DFT results

HSE06 gives InAl3P2Sb2(11-20) [P3m1, no. 156] (6.3-Å-thick slab) a calculated smallest direct gap of 1.280 eV.
HISS+SOC gives a two-dimensional (2D) nanosheet of TiSnPtSe6 [P312, no. 149] (2 monolayers) a calculated smallest direct gap of 1.492 eV.
LDA predicts that KZrSe2F(010) [P2_1/m, no. 11] (7.7-Å-thick slab) has a calculated smallest direct gap of 1.969 eV.
HSE06 gives the (100) surface of In5PAs4 [Imm2] (8.6 Å film) a calculated smallest direct gap of 1.564 eV.
sX-LDA predicts that the (10-10) surface of K2Mg2Si2O7 [P-31m] (13.2 Å film) has a calculated smallest direct gap of 4.688 eV.
HSE06 predicts that the (010) surface of Ge3SSeTe [Cm] (4.0 Å film) has a calculated smallest direct gap of 1.639 eV.
HSEsol predicts that a sheet of GaAlS3 [Cmc21] (1 layer) has a calculated smallest direct gap of 3.993 eV and a hole mass (harmonic mean over directions) of 0.538 m_e.
r2SCAN+D4 predicts that the (010) surface of MgCd4Se5 [Cm] (4.3 Å film) has a calculated smallest direct gap of 2.523 eV.